c-[CCCH2CH2CCHCH2CH]* + O* → c-[CCCH2CH2CCCH2CH]* + OH* on Rh(211) by RPBE//rev-vdW-DF2 => reaction barrier referenced to the separately adsorbed reactants 1.62 eV
the reaction CH3C(C)C(C)CHCHCC* + O* → CH2C(C)C(C)CHCHCC* + OH* on Ru(0001) by rev-vdW-DF2 (remark: this method missed its lab check) => reaction barrier referenced to the separately adsorbed reactants 1.31 eV
the reaction CCHC(C)O* + O* → CCC(C)O* + OH* on Mo(321) by r2SCAN+rVV10//rev-vdW-DF2 (remark: the same calculation in rev-vdW-DF2 missed its lab check) => reaction barrier referenced to the separately adsorbed reactants 1.96 eV
conversion of adsorbed Ir(CH2CHCH2) and adsorbed oxygen into adsorbed Ir(CH2CCH2) and adsorbed OH on Ir(111) by optB88-vdW//rev-vdW-DF2 (remark: the same calculation in rev-vdW-DF2 missed its lab check) => reaction barrier referenced to the separately adsorbed reactants 1.81 eV